First-principles data

Calculations on CsXe34I (10-12) in P-6m2 with r2SCAN+rVV10 yield a surface energy of 0.1 J/m2.
With r2SCAN meta-GGA, we obtain for Zr2TiSi (310) in P42/n a surface energy of 1.9 J/m2.
With r2SCAN meta-GGA, we obtain for CaSi2S5 (010) in Cmce a surface energy of 0.2 J/m2.
Calculations on Cu2CdSiS4 (10-1) in Pc with r2SCAN meta-GGA yield a surface energy of 0.5 J/m2.
Calculations on Hf3GeSi5 (021) in Cmcm with DFT (PBEsol) yield a surface energy of 1.5 J/m2.
Calculations on RuOsTe4 (001) in P21212 with r2SCAN+rVV10 yield a surface energy of 1.4 J/m2.
Calculations on the (21-31) surface of KCu2Au3 in P6/mmm with r2SCAN+rVV10 yield a surface energy of 1.1 J/m2.
With r2SCAN meta-GGA, we obtain for ZrTaC2 (10-14) in R-3m a surface energy of 1.7 J/m2.
Calculations on Hf2TaGe2 (111) in P4/mbm with r2SCAN meta-GGA yield a surface energy of 2.1 J/m2.
Calculations on NaCu4Cd2ZnGa4 (301) in P4/mbm with r2SCAN meta-GGA yield a surface energy of 0.9 J/m2.
Calculations on BaCoGa6 (001) in P4/mmm with r2SCAN meta-GGA yield a surface energy of 0.9 J/m2.
Calculations on La3GeC (011) in Pnma with r2SCAN meta-GGA yield a surface energy of 0.8 J/m2.